We ran DFT-r2SCAN on CaNb<sub>3</sub>O<sub>6</sub> [Immm] and found that its occupied O p-band center is -6.00 eV.
When TaNb<sub>3</sub>O<sub>6</sub> [R-3] is calculated with DFT-r2SCAN, the occupied O p-band center is -6.46 eV.
We ran DFT-r2SCAN on WReO<sub>4</sub> [P2<sub>1</sub>] and found that its occupied O p-band center is -6.45 eV.
We ran DFT-r2SCAN on LaNb<sub>3</sub>O<sub>6</sub> [Immm] and found that its occupied O p-band center is -6.20 eV.
We ran DFT-r2SCAN on Ra<sub>7</sub>Rh<sub>2</sub>O<sub>11</sub> [I4/mmm] and found that its occupied O p-band center is -2.28 eV.
When Ta<sub>5</sub>O<sub>7</sub> [I-4m2] is calculated with DFT-r2SCAN, the occupied O p-band center is -6.67 eV.
We ran DFT-r2SCAN on SrTa<sub>2</sub>NbO<sub>6</sub> [Immm] and found that its occupied O p-band center is -6.35 eV.
When orthorhombic rhenium(IV) oxide is calculated with DFT-PBEsol, the occupied O p-band center is -5.95 eV.
When Sr<sub>2</sub>RhO<sub>4</sub> (distrontium rhodate) [Cmce] is calculated with DFT-r2SCAN, the occupied O p-band center is -3.01 eV.